Computed values

With transition-state theory on r2SCAN+rVV10, we obtain for the reaction [C2H3O2]* + HfI4 → I* + [C2H3O2]HfI3* at a full inhibitor layer of acetic acid (bound by AcOH → C2H3O2* + ½ H2; 6.7 per nm²), less one molecule per cell, on clean Cu(111) surface (lateral cell area 1.48 nm², under 10 Pa of gas) (remark: not checked against measurements; from a constrained structure, not a true saddle; the top may be a constrained point on the way into the layer; with estimated vibrations) a log10(r$_{net}$ / s⁻¹) per site at 150 °C, competing reactions neglected of 0.1, a log10(r$_{net}$ / s⁻¹) per site at 250 °C, competing reactions neglected of -0.1 and a log10(r$_{net}$ / s⁻¹) per site at 350 °C, competing reactions neglected of -0.3.

Calculations on the reaction Hf(OtBu)4 → Hf(OtBu)3* + OtBu* (Hf(OtBu)4 = tetrakis(tert-butoxo)hafnium) on Ru(0001)-(2×2)-O (0.25 ML, hcp sites) (lateral cell area 1.76 nm², under 10 Pa of gas) with transition-state theory on rev-vdW-DF2//r2SCAN+rVV10 (remark: this method missed its lab check on sticking probabilities; includes a rearrangement of the surface; the saddle covers only part of the step; the saddle may be that of another motion) yield a k$_B$ T² d ln k/dT for the reaction from the adsorbed state at 250 °C of 0.30 eV, a log10 of the first-order rate constant for reaction of the adsorbed species, in s⁻¹, at 250 °C of 10.8 and a log10(forward TOF / s⁻¹) at 250 °C, without the back reaction of 4.0.

Calculations on the reaction Mo(C6H6)(C6H6·H)* + H2 → Mo(C6H6·H)(H2)* + C6H6 (with the co-reactant's H-H bond parted) on β-Si3N4(0001) with 6.0 OH and 6.0 NH per nm², carrying the product of O-H* + Mo(C6H6)2 → O-Mo(C6H6)(C6H6·H)* (1.50 nm² cell, gas at 10 Pa) with transition-state theory on rev-vdW-DF2//r2SCAN+rVV10 (remark: not checked against measurements; a lower path may exist; a structure isn't fully relaxed; its electronic state is in doubt; the saddle may be that of another motion; the slab has a lower form) yield a k$_B$ T² d ln k/dT for the reaction from the adsorbed state at 250 °C of 0.99 eV, a log10 of the first-order rate constant for reaction of the adsorbed species, in s⁻¹, at 250 °C of 2.7, a log10 of the rate constant of the reverse reaction in s⁻¹ at 250 °C of 3.5 and a log10 γ (γ = reaction probability per collision) at 250 °C of -10.2.

With r2SCAN+rVV10, we obtain for the reaction O-H* + Ru(EtCp)2 → O-Ru(EtCp)* + EtCpH (Ru(EtCp)2 = bis(ethylcyclopentadienyl)ruthenium) at a full inhibitor layer of pyridine (bound by pyridine → C5H4N* + H*; 2.0 per nm²), less one molecule per cell, on amorphous MoO$_3$ surface bearing 4.1 OH groups per square nanometer, a model of the native oxide on Mo metal (surface cell area 1.46 nm²) (remark: not checked against measurements; a structure isn't fully relaxed; from a constrained structure, not a true saddle; one patch of a glass that a learned potential made) a ΔE$_{TS}$ (vs. separated reactants) of 0.09 eV, an activation energy E$_a$ referenced to the adsorbed state of 1.07 eV and a ΔE$_{TS}$, inhibited minus uninhibited surface, each at its best site of 0.22 eV.

With r2SCAN+rVV10, we obtain for the reaction O-H* + GaMe3 → O-GaMe2* + CH4 (GaMe3 = trimethylgallium) at a full inhibitor layer of butanethiol (bound by BuSH + OH* → C4H9S* + H2O; 3.3 per nm²) on amorphous HfO$_2$ with 6.7×10¹⁴ OH/cm² (surface cell area 1.19 nm²) (remark: one patch of a glass that a learned potential made) a length of the reacting H–C bond in the transition-state structure of 1.40 angstrom, a length of the reacting Ga–O bond in the transition-state structure of 2.00 angstrom, a length of the reacting O–H bond in the transition-state structure of 1.24 angstrom and a length of the reacting Ga–C bond in the transition-state structure of 2.19 angstrom.

With transition-state theory on optB88-vdW//r2SCAN+rVV10, we obtain for the reaction Hf(MeCp)2Me(OMe) → Hf(MeCp)2(OMe)* + Me* (Hf(MeCp)2Me(OMe) = methoxo(methyl)bis(methylcyclopentadienyl)hafnium) on pristine C54-TiSi$_2$(001) (lateral cell area 1.57 nm², under 10 Pa of gas) (remark: r2SCAN+rVV10 missed its lab check on sticking probabilities; a lower, reacted state exists; the saddle may be that of another motion; the slab has a lower form; with estimated vibrations) a log10 of the first-order rate constant for reaction of the adsorbed species, in s⁻¹, at 250 °C of 9.8.

Calculations on tetrakis(dimethylamido)hafnium adsorbed on a full inhibitor layer of pyridine (bound by pyridine → C5H4N* + ½ H2; 4.2 per nm²) on clean Pt(111) surface (surface cell area 1.67 nm²) with r2SCAN+rVV10 yield a nearest-neighbor distance from the molecule's Hf to inhibitor H of 3.09 angstrom, a Δz of the precursor's Hf from the undisturbed layer's top heavy atom, positive above it of 3.5 angstrom and a total Bader charge of the adsorbed molecule of 0.02 e.

With transition-state theory on HSE06-D3(BJ)//r2SCAN+rVV10, we obtain for the reaction N-H* + MoCl5 → N-MoCl4* + HCl on silicon (100)-(2×1) surface in which every dimer carries one NH$_2$ group and one hydrogen atom (NH$_2$ always on the same side of the row) (lateral cell area 1.18 nm², under 10 Pa of gas) (remark: not checked against measurements; its electronic state is in doubt; other bonds change too; the adsorbed by-product has given its proton to another atom) an Arrhenius-form activation energy for release of the gaseous product from the surface at 250 °C of 1.34 eV and a log10(k$_{des}$/s⁻¹) of the gaseous product at 250 °C of 3.5.

Calculations on H2 adsorbed on amorphous WO3 with 4.1 OH per nm² (a model of tungsten's native oxide), carrying the product of MoO2(acac)2 → MoO2(acac)* + acac* (surface cell area 1.46 nm²) with transition-state theory on optB88-vdW//r2SCAN+rVV10 (remark: not checked against measurements; one patch of a glass that a learned potential made; the precursor's own reaction is doubtful) yield an Arrhenius activation energy of molecular desorption at 250 °C of 0.01 eV, a common logarithm of k$_{des}$ in s⁻¹ for the molecularly adsorbed species leaving intact at 150 °C of 12.5, a common logarithm of k$_{des}$ in s⁻¹ for the molecularly adsorbed species leaving intact at 250 °C of 12.5, a common logarithm of k$_{des}$ in s⁻¹ for the molecularly adsorbed species leaving intact at 350 °C of 12.5 and a common logarithm of k$_{des}$ in s⁻¹ for the molecularly adsorbed species leaving intact at 450 °C of 12.5.

With r2SCAN+rVV10, we obtain for the reaction Hf(NMe2)4 → Hf(NMe2)3* + NMe2* (Hf(NMe2)4 = tetrakis(dimethylamido)hafnium) at a full inhibitor layer of (dimethylamino)dimethyl(octyl)silane (bound by SiMe2(nOct)(NMe2) → SiC11H26N* + CH3*; 1.3 per nm²) on bare W(110) (1.48 nm² cell) (remark: an unconfirmed saddle; the inhibitors move aside, over an unknown barrier) an atoms-in-molecules (AIM) charge of the reacting W atom at the transition state of 0.35 e, an atoms-in-molecules (AIM) charge of the reacting Hf atom at the transition state of 2.35 e and an atoms-in-molecules (AIM) charge of the reacting N atom at the transition state of -1.18 e.

With transition-state theory on HSE06-D3(BJ)//r2SCAN+rVV10, we obtain for the reaction Ru(EtCp)2 → C14H17Ru* + H* (by C-H scission, and then H2O leaves to the gas; Ru(EtCp)2 = bis(ethylcyclopentadienyl)ruthenium) at a full inhibitor layer of (dimethylamino)trimethylsilane (bound by SiMe3(NMe2) + H* → SiC3H9* + C2H7N; 2.8 per nm²), less one molecule per cell, on (0001) surface of wurtzite CoO bearing 5.7 bridging OH groups per square nanometre, representing cobalt native oxide (lateral cell area 1.40 nm², under 10 Pa of gas) (remark: not checked against measurements; with estimated vibrations) a k$_B$ T² d ln k/dT for the reaction from the adsorbed state at 250 °C of 0.79 eV, a log10 of the first-order rate constant for reaction of the adsorbed species, in s⁻¹, at 250 °C of 4.9, a log10 of the rate constant of the reverse reaction in s⁻¹ at 250 °C of 11.7, an Arrhenius-form activation energy for release of the gaseous product from the surface at 250 °C of 0.56 eV, a log10(k$_{des}$/s⁻¹) of the gaseous product at 250 °C of 11.7 and a log10 γ (γ = reaction probability per collision) at 250 °C of -4.5.

Calculations on the reaction C10H23Si* + H2 → C10H24Si + H* at a full inhibitor layer of (dimethylamino)dimethyl(octyl)silane (bound by SiMe2(nOct)(NMe2) + H* → SiC10H23* + C2H7N; 2.7 per nm²) on amorphous Al2O3 with 7.2 OH per nm² (1.11 nm² cell, gas at 10 Pa) with transition-state theory on rev-vdW-DF2//r2SCAN+rVV10 (remark: r2SCAN+rVV10 missed its lab check on layers' densities and losses; a lower path may exist; crowded by its periodic images; includes a surface proton's move; one patch of a glass that a learned potential made; other bonds change too; the slab has a lower form; with estimated vibrations) yield a log10 of the first-order rate constant for reaction of the adsorbed species, in s⁻¹, at 250 °C of -10.7.

With rev-vdW-DF2//r2SCAN+rVV10, we obtain for the reaction [C2H5S]* + MoCl5 → Cl* + [C2H5S]MoCl4* at a full inhibitor layer of diethyl disulfide (bound by Et2S2 → 2 C2H5S*; 2.8 per nm²) on clean TiN(100) (surface cell area 1.78 nm²) (remark: not checked against measurements; the top may be a constrained point on the way into the layer) a ΔE$_{TS}$ (vs. separated reactants) of -0.48 eV.

Calculations on the initial uptake of bis(N,N'-diisopropylacetamidinato)manganese with no inhibitor on TiN(100) (bare) vs. a-Si$_3$N$_4$ (NH$_2$: 4.3 nm⁻², NH: 4.3 nm⁻²) (10 Pa precursor partial pressure) with transition-state theory on r2SCAN+rVV10 (no better than guessing on published processes) (remark: this method missed its lab check on sticking probabilities; first steps on ideal surfaces, not a film's selectivity; one patch of a glass that a learned potential made; the limits are for a further step that takes 1 s or no time; the slab has a lower form; this approach missed its lab check on selectivity; uptake on Si3N4 may be too high; uptake on TiN(100) may be too high) yield a lower-bound log₁₀ uptake-rate ratio, TiN(100)/Si$_3$N$_4$, at 350 °C of -0.6 and a log10 of the TiN(100)/Si$_3$N$_4$ uptake rate ratio, upper limit, at 350 °C of 1.4.

With transition-state theory on optB88-vdW//r2SCAN+rVV10, we obtain for the reaction O-H* + Hf(NMe2)4 → O-Hf(NMe2)3* + HNMe2 (Hf(NMe2)4 = tetrakis(dimethylamido)hafnium) at a full inhibitor layer of aniline (bound by aniline + OH* → C6H6N* + H2O; 4.9 per nm²), less one molecule per cell, on hydroxylated (0001) surface of wurtzite ZnO with 5.6 bridging OH groups per nm² (lateral cell area 1.44 nm², under 10 Pa of gas) (remark: not checked against measurements; from a constrained structure, not a true saddle; its electronic state is in doubt; the final products' energy is unknown; the polar slab has an unscreened field; with estimated vibrations) a log10(r$_{net}$ / s⁻¹) per site at 150 °C, competing reactions neglected of -43.1, a log10(r$_{net}$ / s⁻¹) per site at 250 °C, competing reactions neglected of -36.3 and a log10(r$_{net}$ / s⁻¹) per site at 350 °C, competing reactions neglected of -31.7.

Calculations on the reaction Si3H8 → SiH(SiH3)2* + H* on pristine Si$_{0.5}$Ge$_{0.5}$(100) with tilted dimers in a p(2×2) arrangement (surface cell area 1.22 nm²) with r2SCAN+rVV10 (remark: one random arrangement of the alloy) yield a d(Si–Ge) of the new bond in the product of 2.39 angstrom and a d(H–Si) of the new bond in the product of 1.49 angstrom.